HSE06 hybrid DFT predicts that Pd₂CaSiAs (Fmm2, orthorhombic) has a DOS near EF (about ±0.4 eV) of 0.350 states/eV per atom.

GGA-PBEsol gives Co2GeS4 (I-42m) (remark: without LO-TO splitting) a highest optical phonon frequency at Γ of 397 cm-1.